Computed values

At the r2SCAN level, Ti diffusion along the coincidence interface of Rh(111) with Si-terminated 3C-SiC(111) (periodic interface cell with 4:3 surface cells, 30° between the lattices, SiC strain 0.7% × 0.7%) (remark: this method missed its lab check; an idealized interface) shows an energy of the substitutional Ti above the most stable state of Ti there of 0.00 eV and an energy of the pair of substitutional Ti and a vacancy on Rh sites above the most stable state of Ti there of 1.25 eV.